Simulation summary

Task: estimate the DFT-HSE06 result for Sr2SiO4 (P21/m).
Answer: conduction-band effective mass 0.45 m_0

Task: estimate the DFT-PBEsol result for C$_2$MoN$_3$Nb$_4$ (P$\bar{6}$m2).
Answer: average volume per atom 10.7 Å3/atom

Q: What does r²SCAN+D3(BJ) give for CF$_2$N$_2$Sr$_2$ (P$\bar{3}$m1)?
A: The static dielectric constant ε$_0$ is 6.6.

Q: What does MS-PBEl give for AlB$_2$Ga$_2$N$_5$ (Imm2)?
A: The conduction-band effective mass is 0.44 m_0.

Task: estimate the DFT-PBEsol result for Cl1 Cs1 K2 O1 (P4/mbm) (with the lattice vectors of RbK2OCl) (remark: doubtful).
Answer: average ε$_∞$ 3.089 and mean long-wavelength refractive index 1.758

Q: What does DFT-PBEsol give for As$_2$CuGa$_3$Te$_2$ (P$\bar{4}$m2) (+0.5% (110) biaxial strain)?
A: The average volume per atom is 24.8 Å3/atom.

Task: estimate the PET-OMAD-S+D3(BJ) (machine-learned potential) result for MoS$_4$W (P$\bar{6}$m2) ([11$\bar{2}$0] axis strained uniaxially by -3%).
Answer: E(ε) − E(0) 11.30 meV per atom and applied uniaxial stress (σ > 0 for tension) -7.592 GPa

Q: What does HSE06+D3 give for BiCaClMg (R$\bar{3}$m)?
A: The theoretical E$_g$ is 1.94 eV.